r²SCAN run on amorphous In-Zn oxide (In:Zn = 1:1), O atom (bonded to 3 In and 1 Zn; 3.46 Å from the defect) at interstitial H (charge -1; as H on metal; nearest metals In at 1.7 Å, In at 1.9 Å, In at 2.7 Å, In at 2.8 Å and In at 3.4 Å) (remark: not checked against measurements; a learned potential made the glass; usually not the lowest form at this charge; without the cell's charged background, about 0.2 eV higher per unit of positive charge; with the core hole its sign may differ) finished: O 1s binding energy shift without final-state effects, relative to the O average in the defect-free film = -0.01 eV, O 1s binding energy shift without final-state effects, relative to the same atom in the absence of the defect = 0.02 eV
PBE0-D3(BJ)//ωB97X-D3(BJ) run on Si(OH)₃(g) dissociating to Si(OH)₂(g) and OH(g) (remark: not checked against measurements) finished: bond cleavage energy at 0 K = 3.44 eV
rev-vdW-DF2 run on the reaction SiH2I* → SiHI* + H* on Si-terminated NiSi2(111) (remark: not checked against measurements) finished: reaction energy with each species adsorbed separately = 0.10 eV
ωB97X-D3(BJ) run on gaseous SiI(OSiH3)3 finished: dipole moment μ = 0.03 D
r²SCAN run on amorphous indium gallium oxide with an atomic In:Ga ratio of 1:1, O atom (bonded to 3 In and 1 Ga at 1.87 to 2.61 Å), pristine structure from quench run 3 (remark: such values missed their lab check; a learned potential made the glass) finished: ¹⁷O QCC (C_Q) = 3.53 MHz, quadrupole asymmetry parameter η = 0.49
transition-state theory on r2SCAN+rVV10 run on amorphous SiO2 with 4.1 OH per nm², reaction [C5H13O2Si]* + Ru(chd)(CO)3 → [C5H13O2Si]Ru(chd)(CO)2* + CO (Ru(chd)(CO)3 = tricarbonyl(1,3-cyclohexadiene)ruthenium) at a full inhibitor layer of trimethoxy(propyl)silane (bound by Si(nPr)(OMe)3 + H* → SiC5H13O2* + CH4O; 2.8 per nm²), 1.45 nm² cell, gas at 10 Pa (remark: not checked against measurements; an unconfirmed saddle; one patch of a glass that a learned potential made; the slab has a lower form; with estimated vibrations) finished: Arrhenius activation energy of the surface reaction starting from the adsorbed state at 250 °C = 1.99 eV, base-10 logarithm of the Arrhenius A factor for reaction from the adsorbed precursor state in s⁻¹ at 250 °C = 13.9, base-10 logarithm of the unimolecular rate constant from the adsorbed state in s⁻¹ at 250 °C = -5.3, base-10 logarithm of the reverse rate coefficient in s⁻¹ at 250 °C = 8.3, log10 of the reaction probability at 250 °C = -18.6
LAK + Landauer transport run on fcc Cu Σ13 (320)[001] symmetric tilt GB with C at the boundary, interstitial solute, 4.34×10¹⁴ atoms/cm² (remark: the same calculation in r2SCAN missed its lab check on pure metals' clean boundaries; may not be converged) finished: excess specific resistance relative to the clean boundary = 0.554 fΩ m², RA product = 0.674 fΩ m², mean electron reflection probability = 43.9 %, Landauer conductance per unit area = 0.6520 ×10¹⁵ S/m²
HSE06 (partly with r2SCAN force constants) + T-matrix and Boltzmann transport run on c-indium sesquioxide, Al atom occupying an In lattice site, +2 charge state on the S₆ indium site, excluding phonon scattering by free carriers (remark: the same calculation in r2SCAN missed its lab check on dopants that give free carriers; the defect's scattering is probably a little low; rough, as an atom is too loosely held to be harmonic) finished: 300 K lattice thermal conductivity at a defect density of 1E17 cm-3 = 12.7 W/(m K), κph (T = 300 K, n_def = 1 × 10¹⁸ cm⁻³) = 12.5 W/(m K), phononic thermal conductivity at 300 K with 1 × 10¹⁹ defects per cubic centimetre = 11.2 W/(m K), lattice heat conductivity for 1 × 10²⁰ defects per cubic centimetre at 300 K = 7.41 W/(m K)
PBEsol on rescaled r2SCAN geometries run on Al (space group Fm-3m), Ti-F pair (Ti on Al's site and F off-centre on a vacant Al site), 108-site supercell, 3.52 Å apart, on lattice sites 3.99 Å apart, sharing 2 host neighbours, F beside 3 Al (remark: the same calculation in r2SCAN missed its lab check on indium's pairs in Cu and Ag; takes r2SCAN's k-mesh correction, which is too large for this functional; may include binding to the vacancy beside F; the interaction reaches far, so further shells and periodic images may matter; may not be converged with the k-mesh) finished: binding energy (positive for attraction) = 0.125 eV
r2SCAN+rVV10 run on a Si dangling bond (backed by two O and one Si) near the interface of SiO2 on Si(110), 1.4 Å into the amorphous SiO2 from interface 1, total charge 0, reaction: Si• + HF → Si-F + H (remark: one path at one site in one model; the released atom ends up bonded, not free; not checked against measurements) finished: EIS relative to neutral DB + HF(g) = -0.33 eV, ΔEFS vs. DB⁰ + HF(g) = -1.50 eV, ΔE_rxn (separated reactants → separated products) = -0.77 eV
ωB97M-V//PBE0-D3(BJ) run on gas-phase reaction Sn(SiH3)Cl3 → Sn(SiH3)Cl2 + Cl finished: BDE at 298 K = 363.3 kJ mol⁻¹, reaction Gibbs free energy at 298 K and 1 bar = 319 kJ mol⁻¹, reaction Gibbs free energy at 500 K and 1 bar = 289 kJ mol⁻¹, reaction Gibbs free energy at 700 K and 1 bar = 258 kJ mol⁻¹
ωB97M-V//r2SCAN+rVV10 run on SiMe3(NMe2) adsorbed on amorphous InGaZnO4 with 6.9 OH per nm², undissociated, 0.86 molecules/nm² (remark: not checked against measurements; one small patch, and a learned potential made the glass; the surface is metastable, as it has a lower form) finished: binding energy to the surface (negative if bound) = -1.00 eV
PBEsol on rescaled r2SCAN geometries run on niobium monophosphide (NbP) (space group I4₁md), freestanding 0.61-nm-diameter nanowire oriented along the [100] direction, 6 atoms per unit cell, composition Nb₃P₃, T = 300 K, transport along the wire axis (remark: not checked against measurements) finished: ballistic Landauer conductance = 4.96 G₀, area-specific ballistic conductance G_bal/A = 1.36 ×10¹⁵ S/m², conductance per unit cross section relative to bulk in the ballistic limit = 21.0, conductivity relative to bulk at the same constant relaxation time = 23.6
HSE run on elemental silicon-I, interstitial Tc, net magnetization 0 μB (q = +1), 1 μB (q = 0) (remark: such energies were too low in their lab check) finished: vertical emission energy for radiative capture of an electron by the defect in charge state +1 = 0.51 eV, E_abs for electron photoemission to the conduction band from q = 0 (vertical) = 0.54 eV, vertical emission energy for radiative capture of a hole by the defect in charge state 0 = 0.60 eV, vertical optical ionization energy, hole to the valence band, initial charge state +1 = 0.63 eV
ωB97M-V//ωB97X-D3(BJ) run on gas-phase dissociative electron attachment e⁻ + W(NtBu)(NMe2) → W(NtBu)⁻ + NMe2 (remark: not checked against measurements; a ground state's spin is unsure) finished: thermodynamic threshold energy at 0 K = 2.77 eV
r2SCAN+rVV10 run on free-standing (0001) film of 4 cation layers cut from layered hexagonal (P63/mmc) ZnO, orientation given in the axes of a 3.4 × 3.4 × 4.4 Å cell, both faces clean (remark: not checked against measurements; the k-mesh can miss a band edge) finished: electron affinity (EA) based on the bulk conduction band edge, averaged over the top and bottom surfaces = 4.29 eV